DFT results

With r²SCAN, we obtain for Sc3Se2S2 (space group R-3m) a magnetic moment of 0.00 μ_B/atom.
With r²SCAN, we obtain for Ta6Si5 (space group Ibam) a magnetic moment of 0.00 μ_B/atom.
Calculations on Ga3Ru4V (space group R-3m) with r²SCAN yield a magnetic moment of 0.00 μ_B/atom.
With r²SCAN, we obtain for HgLa3O2 (space group C2/m) (remark: the magnetic order is undecided) a magnetic moment of 0.05 μ_B/atom.
Calculations on Sc2RhIn (space group Fm-3m) with r²SCAN yield a magnetic moment of 0.00 μ_B/atom.
Calculations on TiGa4O8 (space group C2/m) with r²SCAN yield a magnetic moment of 0.00 μ_B/atom.
With r2SCAN+U, we obtain for huntite-type erbium iron borate (space group R32) (remark: 4f moments left out) a magnetic moment of 0.00 μ_B/atom.
With r2SCAN+U, we obtain for VNiF6 (space group R-3) a magnetic moment of 0.00 μ_B/atom.
Calculations on InAgTeS (space group I212121) with HSE06 yield a magnetic moment of 0.00 μ_B/atom.
Calculations on Fe2La2S5 (space group Cmc21) with r²SCAN yield a magnetic moment of 0.00 μ_B/atom.
With HSE06+D3, we obtain for beta-gallium selenide (space group P63/mmc) a magnetic moment of 0.00 μ_B/atom.
Calculations on Ga2TeS2 (space group I41md) with r2SCAN+rVV10 yield a magnetic moment of 0.00 μ_B/atom.
With r2SCAN+rVV10, we obtain for Ta4Ba5O15 (space group P-3m1) a magnetic moment of 0.00 μ_B/atom.
With r²SCAN, we obtain for Os2TaTi (space group Fm-3m) a magnetic moment of 0.00 μ_B/atom.
With PBEsol, we obtain for AuBaSb (space group P63/mmc) a magnetic moment of 0.00 μ_B/atom.
Calculations on hafnium dichloride (HfCl2) (space group R3m) with HSE06+D3 yield a magnetic moment of 0.00 μ_B/atom.